Ti4N5 (P-1), (2-21) surface | r2SCAN | surface formation energy 1.25 J m-2
(20-21)-oriented NbAlN2 surface (P6_3/mmc) | r2SCAN (remark: may be polar) | surface formation energy 2.62 J m-2
(111)-oriented C1b NiMnSb surface | r2SCAN | surface formation energy 1.38 J m-2
(100)-oriented CdBaS2 surface (Pnma) | r²SCAN+rVV10 | surface formation energy 0.75 J m-2
(311)-oriented alpha-indium monochloride surface | r²SCAN+rVV10 | surface formation energy 0.26 J m-2
(001)-oriented Sn2LiNaN2 surface (Cm) | r²SCAN+rVV10 (remark: may be polar) | surface formation energy 0.72 J m-2
(30-31)-oriented Ru3V surface (P6_3/mmc) | r2SCAN | surface formation energy 2.75 J m-2
(101)-oriented BeZn4S5 surface (I-4m2) | r2SCAN | surface formation energy 0.66 J m-2
LiCu5Mg3Zn4Al4Se16 (P1), (100) surface | r2SCAN | surface formation energy 0.45 J m-2
(001)-oriented B2SO6 surface (C2/m) | r²SCAN+rVV10 | surface formation energy 0.14 J m-2
CuAl2O4 (copper(II) aluminate) (I4_1/amd), (110) face | r²SCAN+U+rVV10 (remark: may be polar) | surface formation energy 1.95 J m-2
(0001)-oriented NbBiBa2O6 surface (R-3) | r2SCAN | surface formation energy 0.64 J m-2